Computed values

## MgPdZn2 [P4/mmm]
LDA+SOC results
volume: 14 Å³/atom